First-principles data

Formula  Symmetry  System  Method  Remark  Result
monoclinic gallium oxide  -  (Ca_Ga + H_i) complex, charge 0, on the Ga site with 6 O at 1.94 to 2.07 Å, atom: Ca with 6 O at 2.15 to 2.32 Å, part of the defect  PBEsol ΔSCF on r²SCAN geometries  such values missed their lab check, which had only other elements  Ca 2p BE shift referenced to the calcium-on-gallium defect with charge -1 0.76 eV
CaF2  Fm-3m  La on Ca's site next to interstitial F, charge 0, atom: Ca with 9 F at 2.34 to 2.67 Å, 2.7 Å from the defect  r²SCAN ΔSCF  such values missed their lab check, which had only other elements  EB(Ca 2p) − EB(Ca 2p, perfect crystal) 0.15 eV; Ca 2p BE shift due to initial-state effects, relative to the perfect lattice 0.19 eV; core-hole screening component of the calcium 2p XPS chemical shift vs. the defect-free crystal -0.04 eV
gallium nitride  -  (Ca_Ga + F_N) complex, charge -1, atom: Ca with 1 F at 2.14 Å and 3 N at 2.21 to 2.26 Å, part of the defect  r²SCAN ΔSCF  such values missed their lab check, which had only other elements  Ca 2p BE shift referenced to the calcium-on-gallium defect with charge -1 0.37 eV; initial-state contribution to the Ca 2p core-level shift relative to substitutional Ca on the Ga site in charge state -1 0.49 eV; final-state component of the Ca 2p CLS (vs. Ca_Ga with q = -1) -0.12 eV
corundum (alumina)  -  (Ca_Al + Va_Al) complex, charge -2, atom: Ca with 7 O at 2.12 to 2.89 Å, part of the defect  HSE06 ΔSCF on r²SCAN geometries  such values missed their lab check, which had only other elements  Ca 2p BE shift referenced to the calcium-on-aluminum defect with charge -1 0.71 eV